Task: estimate the r2SCAN result for rhombohedral Ir4 Mg1 Sc3 (R-3m, rhombohedral).
Answer: plasma frequency 6.14 eV, root-mean-square Fermi velocity 8.20 ×10⁵ m/s, electrical resistivity times electron MFP 11.2 ×10⁻¹⁶ Ω m², smallest principal plasma frequency 6.08 eV, maximum plasma frequency 6.27 eV and ρλ along the most favorable axis 10.8 ×10⁻¹⁶ Ω m²

Task: estimate the r2SCAN result for monoclinic Cu2 Hf2 Ni3 (C2/m, monoclinic).
Answer: cell volume per atom 13.8 Å³ per atom

Q: What does r2SCAN give for Ti4TaGe3 (I4/mcm)?
A: The g(EF) is 0.67 per eV per atom.

Q: What does r2SCAN+U give for triclinic Ag1 Mo3 O16 P3 (P-1, triclinic)?
A: The largest spin magnetic moment in an atom-centered sphere is 0.43 μ_B.

Q: What does r2SCAN give for orthorhombic Ac2 In1 Ni2 (Cmmm, orthorhombic)?
A: The L* (CIELAB colour) is 81, the redness (a*) is -1, the colour coordinate b* is 3 and the chroma (C*ab) is 3.

Q: What does r2SCAN give for tetragonal Ba2 Cu1 Pt4 Sn3 (P-4m2, tetragonal)?
A: The L* (CIELAB colour) is 78, the redness (a*) is 1, the colour coordinate b* is 10 and the chroma (C*ab) is 10.

Q: What does r2SCAN+rVV10 shifted to the HSE06 gap give for monoclinic C13H13N3OS (P21, monoclinic)?
A: The principal refractive index at 589 nm (17° from a) is 2.04, the refractive index at 589 nm at 19° to the c axis is 2.25 and the refractive index for 589 nm light polarised parallel to the b-axis is 2.25.

Q: What does r2SCAN give for monoclinic Fe3 Pt4 V2 (C2/m, monoclinic)?
A: The electric field gradient (EFG) Vzz at vanadium nuclei is 2.02 ×10²¹ V/m², the EFG asymmetry parameter η at the V site is 0.92, the modulus of the vanadium nuclear quadrupole coupling e²Qq/h is 2.54 MHz and the highest NQR transition frequency for V is 0.495 MHz.

Q: What does r2SCAN+U give for orthorhombic Cr2 F2 Ge1 O4 (Pnma, orthorhombic)?
A: The ΔE to next VB (same spin) is 0.00 eV.

Task: estimate the r2SCAN+rVV10 result for A7 antimony.
Answer: Sb 5s electron count per atom (filled states) 1.8, normalized first moment of the occupied Sb 5s projected density of states about EF -9.54 eV, Sb 5p electron count per atom (filled states) 3.2 and normalized first moment of the occupied Sb 5p projected density of states about EF -3.52 eV

Task: estimate the r2SCAN result for tetragonal C1 Co1 La2 Ni1 (P4/mmm, tetragonal).
Answer: width of the photon-energy range with hyperbolic dispersion 0.00 eV and mean imaginary part of the interband dielectric function from 800 to 2500 nm 29

Task: estimate the r2SCAN result for SrPt5Si2 (Immm).
Answer: strontium 4d density of states at the Fermi energy per eV per strontium atom 0.39, platinum 5d density of states at the Fermi energy per eV per platinum atom 0.21 and silicon 3p density of states at the Fermi energy per eV per silicon atom 0.31